Calculated properties

Crystal	Case	Functional	Remark	Result
pristine Ag(111)	ordered monolayer of the alkyne C14H26 (R-C≡CH → RCC* + ½ H2, R = dodecyl)	BEEF-vdW on rev-vdW-DF2 geometries	this kind of calculation missed its lab check	grafting density σ with minimum energy per molecule (σ = 3.97, 4.63 or 5.56) 5.56 molecules/nm²
bare La<sub>2</sub>O<sub>3</sub>(0001) in its hexagonal polymorph	ordered monolayer of the alcohol C10H5F17O (R-OH → RO* + H*, R = 1H,1H,2H,2H-perfluorodecyl, H* on a surface anion)	BEEF-vdW on rev-vdW-DF2 geometries	this kind of calculation missed its lab check; at one density or more, includes a rearrangement of the surface	grafting density σ with minimum energy per molecule (σ = 2.49, 2.99 or 3.74) 3.74 molecules/nm²
unmodified NiAl (110) surface	ordered monolayer of the thiol C11H25NS (R-SH → RS* + ½ H2, R = 11-aminoundecyl)	optB88-vdW on rev-vdW-DF2 geometries	this kind of calculation missed its lab check	optimal packing density in terms of energy per molecule, comparing 3.46 and 4.33 3.46 molecules/nm²
pristine Au(111)	ordered monolayer of the thiol C11H22S (R-SH → RS* + ½ H2, R = undec-10-enyl)	optB88-vdW on rev-vdW-DF2 geometries	this kind of calculation missed its lab check; without the metal adatoms that real thiolates bind; without the herringbone reconstruction	grafting density σ with minimum energy per molecule (σ = 3.92, 4.58 or 5.49) 4.58 molecules/nm²